Calculated properties

ScSi in Cmcm, disorder due to antisite defects, long-range order parameter S = 0.75, with 1 fully ordered and 0 fully disordered, static lattice, directionally averaged by LDA + Kubo-Greenwood on PBEsol geometries (remark: not checked against measurements; the lattice partly rebuilt itself on relaxing; a cell changed shape, which a film might not allow; not fully relaxed) => ρ0 194 micro-ohm cm
TiSi2 in Fddd, randomly distributed In_Si substitutional defects, c = 2.9/100 per lattice site, or 4% relative to Si sites only, static ions, directional average by LDA + Kubo-Greenwood on PBEsol geometries => ρ0 18.0 micro-ohm cm, ρ_res/c (c = defect concentration) 6.3 μΩ cm per % of sites
Rh in Fm-3m, randomly placed Zr atoms on Rh sites, 2.9 per 100 lattice sites, atoms at rest, averaged over directions by PBEsol + Kubo-Greenwood => ρ0 8.5 micro-ohm cm, ρ_res/c (c = defect concentration) 2.9 μΩ cm per % of sites
Mo in Im-3m, randomly distributed Sn_Mo substitutional defects, c = 6.0/100 per lattice site, no phonons, direction-averaged by LDA + Kubo-Greenwood on PBEsol geometries => ρ0 46.7 micro-ohm cm, ρ_res/c (c = defect concentration) 7.8 μΩ cm per % of sites
ScAl3 in Pm-3m, randomly distributed Cu_Al substitutional defects, c = 2.9/100 per lattice site, or 4% relative to Al sites only, static ions, directional average by r2SCAN + Kubo-Greenwood on PBEsol geometries => ρ0 10.1 micro-ohm cm, ρ_res/c (c = defect concentration) 3.5 μΩ cm per % of sites
Al in Fm-3m, randomly distributed F_Al substitutional defects, c = 12.0/100 per lattice site, no phonons, direction-averaged by PBEsol + Kubo-Greenwood (remark: the lattice partly rebuilt itself on relaxing) => ρ0 39.7 micro-ohm cm, ρ_res/c (c = defect concentration) 3.3 μΩ cm per % of sites
NiSi in Pnma, randomly distributed Nb_Ni substitutional defects, c = 6.2/100 per lattice site, or 12% relative to Ni sites only, static ions, directional average by r2SCAN + Kubo-Greenwood on PBEsol geometries (remark: a cell changed shape, which a film might not allow; not fully relaxed) => ρ0 176 micro-ohm cm, ρ_res/c (c = defect concentration) 28 μΩ cm per % of sites
amorphous Ni36Al54O10 (a-Ni36Al54O10), quenched from the melt, no thermal motion by r2SCAN + Kubo-Greenwood on PBEsol geometries (remark: this method missed its lab check on glasses; its elements have begun to separate, so it may depend on the cell's size; a learned potential made the glass) => zero-temperature resistivity 172 micro-ohm cm
amorphous PtAl2 (a-PtAl2), quenched from the melt, no thermal motion by LDA + Kubo-Greenwood on PBEsol geometries (remark: the same calculation in r2SCAN missed its lab check on glasses; a learned potential made the glass) => zero-temperature resistivity 151 micro-ohm cm
Ni3Si in Pm-3m, disorder due to antisite defects, long-range order 0.74, with 1 for full order and 0 for random, initialized ferromagnetically, frozen ions, averaged over directions, 1/ρ = 1/ρ↑ + 1/ρ↓ by PBEsol + Kubo-Greenwood (remark: not checked against measurements; spin mixing could raise it; unreliable and perhaps mostly an artifact, as the method gives even the perfect crystal a sizable resistivity; the host has few or slow carriers, so it may be off severalfold) => ρ0 128 micro-ohm cm
TiSi in Pnma, Si lattice sites left vacant at random, defect site fraction 3.1/100 overall, 6% on Si sites, FM initial guess, static ions, mean over x, y and z, σ = σ_↑ + σ_↓ by r2SCAN + Kubo-Greenwood on PBEsol geometries (remark: spin mixing could raise it; may be somewhat high, as the method gives the perfect crystal a resistivity too; the host has few or slow carriers, so it may be off severalfold; this functional tends to overestimate metals' moments; relaxed without spin) => ρ0 134 micro-ohm cm, ρ_res/c (c = defect concentration) 43 μΩ cm per % of sites
ZrN in Fm-3m, randomly distributed S_N substitutional defects, c = 2.9/100 per lattice site, or 6% relative to N sites only, static ions, directional average by LDA + Kubo-Greenwood on PBEsol geometries => ρ0 9.1 micro-ohm cm, ρ_res/c (c = defect concentration) 3.2 μΩ cm per % of sites
Ir in Fm-3m, randomly distributed Cu_Ir substitutional defects, c = 12.0/100 per lattice site, no phonons, direction-averaged by LDA + Kubo-Greenwood on PBEsol geometries => ρ0 39.3 micro-ohm cm, ρ_res/c (c = defect concentration) 3.3 μΩ cm per % of sites
amorphous Ru60Ta15C25, melt-quenched, atoms at rest by PBEsol + Kubo-Greenwood (remark: the same calculation in r2SCAN missed its lab check on glasses; some light atoms bonded to each other; a learned potential made the glass) => zero-temperature resistivity 138 micro-ohm cm
Al3Cu2 in P-3m1, disorder due to antisite defects, long-range order parameter S = 0.00, with 1 fully ordered and 0 fully disordered, static lattice, directionally averaged by PBEsol + Kubo-Greenwood (remark: not checked against measurements; the lattice partly rebuilt itself on relaxing; a cell changed shape, which a film might not allow; not fully relaxed) => ρ0 51.5 micro-ohm cm
RuAl in Pm-3m, random substitution of ruthenium by fluorine, 11.8 defects per 100 lattice sites, i.e. 24% of the Ru sublattice, static lattice, directionally averaged by LDA + Kubo-Greenwood on PBEsol geometries (remark: the lattice partly rebuilt itself on relaxing) => ρ0 146 micro-ohm cm, ρ_res/c (c = defect concentration) 12 μΩ cm per % of sites
amorphous W72Si18C10 (a-W72Si18C10), quenched from the melt, no thermal motion by PBEsol + Kubo-Greenwood (remark: the same calculation in r2SCAN missed its lab check on glasses; a learned potential made the glass) => zero-temperature resistivity 155 micro-ohm cm
CuAl2 in I4/mcm, randomly placed Ir atoms on Cu sites, 2.9 per 100 lattice sites, or 9% of the Cu sites, atoms at rest, averaged over directions by PBEsol + Kubo-Greenwood => ρ0 11.7 micro-ohm cm, ρ_res/c (c = defect concentration) 4.1 μΩ cm per % of sites
CoSi2 in Fm-3m, randomly distributed Cu_Co substitutional defects, c = 5.8/100 per lattice site, or 17% relative to Co sites only, static ions, directional average by r2SCAN + Kubo-Greenwood on PBEsol geometries (remark: the extrapolation to zero broadening is over 20% unsure) => ρ0 8.5 micro-ohm cm, ρ_res/c (c = defect concentration) 1.5 μΩ cm per % of sites
Ta in Im-3m, randomly distributed Mg_Ta substitutional defects, c = 6.0/100 per lattice site, no phonons, direction-averaged by LDA + Kubo-Greenwood on PBEsol geometries => ρ0 29.5 micro-ohm cm, ρ_res/c (c = defect concentration) 4.9 μΩ cm per % of sites
Ru in P6_3/mmc, randomly distributed Ir_Ru substitutional defects, c = 6.2/100 per lattice site, no phonons, direction-averaged by PBEsol + Kubo-Greenwood (remark: the extrapolation to zero broadening is over 20% unsure; may be somewhat high, as the method gives the perfect crystal a resistivity too; spin-orbit coupling, which is left out, would probably raise it) => ρ0 0.85 micro-ohm cm, ρ_res/c (c = defect concentration) 0.14 μΩ cm per % of sites
YAl3 in P6_3/mmc, Y lattice sites left vacant at random, c = 6.2/100 per lattice site, or 25% relative to Y sites only, static ions, directional average by LDA + Kubo-Greenwood on PBEsol geometries (remark: a cell changed shape, which a film might not allow) => ρ0 77.3 micro-ohm cm, ρ_res/c (c = defect concentration) 12 μΩ cm per % of sites
amorphous Ru35Ta65 (a-Ru35Ta65), quenched from the melt, no thermal motion by LDA + Kubo-Greenwood on PBEsol geometries (remark: the same calculation in r2SCAN missed its lab check on glasses; a learned potential made the glass) => zero-temperature resistivity 126 micro-ohm cm
ZrSi2 in Cmcm, randomly placed interstitial N atoms, 5.9 per 100 lattice sites, atoms at rest, averaged over directions by PBEsol + Kubo-Greenwood (remark: not checked against measurements; the interstitials may not be on their most stable site) => ρ0 116 micro-ohm cm, ρ_res/c (c = defect concentration) 20 μΩ cm per % of sites
W in Im-3m, randomly placed Ge atoms on W sites, 12.0 per 100 lattice sites, atoms at rest, averaged over directions by PBEsol + Kubo-Greenwood (remark: spin-orbit coupling, which is left out, would probably raise it) => ρ0 120 micro-ohm cm, ρ_res/c (c = defect concentration) 10 μΩ cm per % of sites
amorphous Ru65Ta35, melt-quenched, atoms at rest by PBEsol + Kubo-Greenwood (remark: the same calculation in r2SCAN missed its lab check on glasses; a learned potential made the glass) => zero-temperature resistivity 132 micro-ohm cm
HfN in Fm-3m, randomly distributed Ta_Hf substitutional defects, c = 12.0/100 per lattice site, or 24% relative to Hf sites only, static ions, directional average by r2SCAN + Kubo-Greenwood on PBEsol geometries => ρ0 24.9 micro-ohm cm, ρ_res/c (c = defect concentration) 2.1 μΩ cm per % of sites
Al3Ti in I4/mmm, random substitution of aluminum by chlorine, D0₂₂ structure, 6.2 defects per 100 lattice sites, i.e. 8% of the Al sublattice, static lattice, directionally averaged by PBEsol + Kubo-Greenwood => ρ0 164 micro-ohm cm, ρ_res/c (c = defect concentration) 26 μΩ cm per % of sites
AlOs in Pm-3m, disorder due to antisite defects, long-range order 0.75, with 1 for full order and 0 for random, initialized ferromagnetically, frozen ions, averaged over directions, 1/ρ = 1/ρ↑ + 1/ρ↓ by LDA + Kubo-Greenwood on PBEsol geometries (remark: not checked against measurements; spin mixing could raise it; spin-orbit coupling, which is left out, would probably raise it; relaxed without spin) => ρ0 143 micro-ohm cm
Ni2Al3 in P-3m1, randomly placed Cl atoms on Ni sites, 6.0 per 100 lattice sites, or 15% of the Ni sites, atoms at rest, averaged over directions by r2SCAN + Kubo-Greenwood on PBEsol geometries (remark: the lattice partly rebuilt itself on relaxing) => ρ0 168 micro-ohm cm, ρ_res/c (c = defect concentration) 28 μΩ cm per % of sites